Q: What does DFT (PBEsol) give for SrCuInSe₃ (space group P2₁/m, no. 11)?
A: The Debye temperature derived from elastic moduli is 240.2 K.

Q: What does DFT-LDA give for an isolated sheet of MnCo₂Se₆ (space group C2/m, no. 12) (1 layer)?
A: The net magnetic moment μ is 0.30 Bohr magnetons per atom.